## orthorhombic O4SiSn (Pmn21)
r²SCAN results
electron band mass: 0.32 mₑ

## rhombohedral BiSbSe2Te (R3m), nanosheet, 1 ML
PBEsol results
electron band mass: 0.10 mₑ

## Ga2AlInO6 (Cm)
PBE+D3 results
electron band mass: 0.26 mₑ

## In2SeS (P-3m1), sheet, 2 layers
PBE+D3(BJ) results
electron band mass: 0.17 mₑ

## monoclinic AlAs3GaIn3P2 (Cm)
LDA results
electron band mass: 0.04 mₑ

## Ge2TeSe (Pmc21), sheet, 4 layers
rev-vdW-DF2 results
remark: doubtful: the gap is so narrow that the bands may be inverted
electron band mass: 0.17 mₑ

## cubic F6K2MgZn (Fm-3m)
PBE results
electron band mass: 0.52 mₑ

## orthorhombic ClCrO (Pmmn), nanosheet, number of layers: 3
r2SCAN+rVV10 results
electron band mass: 1.20 mₑ

## monoclinic Ge2Si5Sn (Cm)
SCAN results
remark: doubtful
electron band mass: 0.28 mₑ

## In2ClI (C2/m)
PBE results
electron band mass: 0.20 mₑ

## MgZnGe2O6 (C2/c)
LDA results
electron band mass: 0.31 mₑ

## tetragonal InS4Tl3 (I422)
mBJ results
electron band mass: 0.36 mₑ

## Y4Ti3SnO14 (R-3m)
r²SCAN results
remark: doubtful
electron band mass: 1.73 mₑ

## monoclinic CdMgS3SeZn2 (Cm)
PBEsol results
electron band mass: 0.16 mₑ

## monoclinic Br4Nb2S3Se (Cm), nanosheet, 1 ML
PBE+D3(BJ) results
electron band mass: 0.88 mₑ

## WMoS2Se2 (Cm)
TPSS results
remark: doubtful
electron band mass: 0.58 mₑ